[r2SCAN with HSE06 band edges] Ga2O3 [Pbcn], F on O's site, site 4c at 0 0.95 0.25, in the growth that favours it most: formation energy with the Fermi level at midgap = -0.85 eV
[r2SCAN with HSE06 band edges] rocksalt CaS, sulfur-site nitrogen, Δμ at the growth limit of lowest defect ΔH_f (remark: further charges may be stable): formation energy with the Fermi level at midgap = 1.34 eV